Computed values

Compound, Symmetry, Case, Method, Remark, Result
tetragonal FePt2Zn, P4/mmm, -, PBEsol, -, bulk modulus B 217 GPa
cubic LiNiPbSc, F-43m, -, HSE06, -, conduction-band effective mass 0.65 m_0
tetragonal Al7GeSr2, P-4m2, -, SevenNet-0 (machine-learned potential), -, elastic modulus C44 9.11 GPa; Poisson's ratio (Hill) 0.392; longitudinal wave speed cL in a polycrystal 4.489 km/s; polycrystalline shear wave velocity 1.889 km/s; elastic-constant Debye temperature TD 225.8 K
Sc6Ir3Ni2Pd, Cmmm, -, LDA, doubtful: it includes the strain energy of another functional's geometry, formation energy per atom -0.84 eV atom⁻¹
triclinic GdO12Sc5Te, P1, -, PBEsol, doubtful, hole effective mass (harmonic mean over directions) 4.444 m_0
trigonal C4NbSi2Ta, P3m1, -2.4% uniaxial strain along [11-20], r2SCAN+SOC, -, atomic volume 12.1 Å³/atom
monoclinic MgPb2S4Sn, P2/m, -, PBEsol, -, atomic volume 23.2 Å³/atom
BeHgS2, Pmn21, -, HSE06, -, calculated band gap Eg 2.02 eV
hexagonal AcRbSe2, P63/mmc, -, r2SCAN, -, formation energy per atom -2.10 eV atom⁻¹
trigonal Cd2O3Sr, P-3m1, -, LAK, -, formation energy per atom -1.92 eV atom⁻¹
rhombohedral Pb4Se3SnTe2, R3m, -, PBEsol, -, lowest q = 0 optical phonon frequency ν_opt (minus sign if imaginary) 28.17 cm⁻¹
rhombohedral Se4Sn7Te3, R3m, -, LDA, doubtful: it includes the strain energy of another functional's geometry, formation energy per atom -0.30 eV atom⁻¹